Simulation summary

PET-OMAD-S (machine-learned potential) predicts that Sc2Hf3N4 in P-3m1, #164 has a compression modulus of 195 GPa.
Stillinger-Weber (force field) predicts that Cd5HgTe6 in P3m1 has a compression modulus of 43 GPa.
DFT (PBEsol) gives Zn3Ga3SbAs2S3 in Cm, #8 a compression modulus of 67 GPa.
MACE-MPA-0 (machine-learned potential) gives Y2PtNi in P4/mmm a compression modulus of 89 GPa.
MACE-MPA-0 (machine-learned potential) gives Hf2V3Pt in R-3m, #166 a compression modulus of 171 GPa.
PET-OMAD-S (machine-learned potential) gives α-Sr a compression modulus of 12 GPa. As measured, Sr (Fm-3m) has a bulk modulus of 11.6 GPa (298 K, isothermal).
DFT (PBEsol) gives V2W2CN3 in Pmm2, #25 a compression modulus of 368 GPa.
PET-OMAD-S (machine-learned potential) predicts that KBSiS4 in I-4, #82 has a compression modulus of 43 GPa.
MACE-MPA-0 (machine-learned potential) gives RuCd2 in P4/mmm, #123 a compression modulus of 75 GPa.
EAM (force field) gives Co2Pt2NiAl in P4mm, #99 (remark: doubtful: it relaxed to a cell whose proportions differ from the given one's by over 8%) a compression modulus of 151 GPa.
DFT (PBEsol) predicts that In3Al2P5 in I-4m2 has a compression modulus of 75 GPa.
hybrid DFT (HSE06) gives ScZrSi2Bi2 in P4mm, #99 a compression modulus of 85 GPa.